Calculated properties

Nb5SiAs2 (space group #15) / MGGAC / density of states N(E) averaged over approximately EF ± 0.4 eV 0.514 states/eV per atom
La2Se3 (space group P21/m), (010) surface, 10.6 Å film / DFT-PBEsol / surface formation energy 0.8 J m-2
CrMn4Ti3 (space group #229) / MACE-MPA-0 (machine-learned potential) / Hill shear modulus 72.06 GPa / Hill-averaged Young's modulus 191.9 GPa / C11 332.7 GPa / C12 117.9 GPa / C44 54.87 GPa / highest zone-center phonon frequency of the computed cell 296.8 cm⁻¹
SnZn5Ti2 (space group #55), substitutional molybdenum on the titanium site (Mo_Ti), 1-in-8 replacement / r2SCAN+rVV10 / substitutional energy 1.0 eV
SnGe5 (space group #186), substitutional arsenic on the germanium site (As_Ge) (site 4 of 5), 1-in-40 replacement / DFT-HSE06 (remark: doubtful) / net spin magnetic moment per cell 0.500 μB / maximum atom-resolved spin moment 0.028 μB
AlN (space group #225), substitutional chlorine on the nitrogen site (Cl_N), dopant: Cl, 12.5% / PBEsol+D3(BJ) (remark: doubtful) / net spin magnetic moment per cell 0.335 μB / maximum atom-resolved spin moment 0.019 μB
La2RuCo3 (space group P63/mmc), Ag substituting for Ru, 1 in 6 / PET-OMat-S (machine-learned potential) / substitutional energy 0.2 eV
ordered PbS0.2Se0.4Te0.4 (space group #12), (010) facet, slab thickness = 6.6 Å / HSEsol / EA 4.3 eV
Ga2NbTa2 (space group #127), (100) facet, slab thickness = 10.3 Å / DFT-HSE06 / density of states N(E) averaged over approximately EF ± 0.2 eV 0.518 states/eV per atom
ScLiAs2O7 (space group #5), substitutional nitrogen on the oxygen site (N_O) (site 1 of 4), 1-in-21 replacement / DFT-PBEsol / net spin magnetic moment per cell 1 μB / maximum atom-resolved spin moment 0.582 μB
Mn4MoV (space group #216), substitutional titanium on the manganese site (Ti_Mn), 1-in-16 replacement / DFT-r2SCAN / substitutional energy 0.0 eV
GaAg2Ca4 (space group #166) / MACE-MPA-0 (machine-learned potential) / bulk modulus K 28 GPa
SnNi2Zr (space group #194) / DFT-PBEsol / density of states N(E) averaged over approximately EF ± 0.2 eV 0.680 states/eV per atom
Cu2Pt3 (space group #12) / DFT-PBEsol / unit-cell parameter a 4.685 Å / b 2.701 Å / length of lattice vector c 10.99 Å / calculated density 17.19 g/cm3 / average nearest-neighbor distance 2.581 Å / average distance between Pt and its 12 nearest neighbours 2.733 Å
Zn3CdMg3O7 (space group #8), neutral vacancy on the zinc sublattice (V_Zn) (site 1 of 3), simulation box of 28 atoms / HISS / calculated HOMO-LUMO gap 1.451 eV / net spin magnetic moment per cell 2 μB / maximum atom-resolved spin moment 0.785 μB
Al2Ga3N2As3 (space group #160), (11-20) facet, slab thickness = 7.3 Å / HSE03 / calculated Eg^dir 1.718 eV
ordered Ge0.5Si0.5O2 (space group #113), (001) facet, slab thickness = 5.6 Å / DFT (LDA) / EA 5.4 eV
Al3Ru5Ti2 (space group #10) / DFT-r2SCAN / formation energy from the elements -0.8 eV atom⁻¹
NbTa2Te4 (space group #6) / OFR2 / density of states N(E) averaged over approximately EF ± 0.4 eV 0.427 states/eV per atom
PtCo2Y5 (space group #69) / OFR2 / density of states N(E) averaged over approximately EF ± 0.4 eV 0.923 states/eV per atom
BeCu2SiTe4 (space group I-42m), Mn substituting for Cu, 1 in 8 / DFT (LDA) (remark: doubtful: the moment doesn't fit the electron count, so bands are partly filled on this k-mesh) / net spin magnetic moment per cell 4.48 μB / maximum atom-resolved spin moment 3.898 μB
AuFeSr2O6 (space group #148), substitutional lanthanum on the strontium site (La_Sr), 1-in-6 replacement / r2SCAN+rVV10 (remark: not the ground state) / substitutional energy -2.8 eV
Ir3Y2LaMg3 (space group #38), (010) facet, slab thickness = 18.8 Å / DFT-r2SCAN / surface formation energy 1.3 J m-2
SnGaCo (space group #216), substitutional aluminum on the gallium site (Al_Ga), 1-in-8 replacement / DFT-HSE06 / substitutional energy -0.3 eV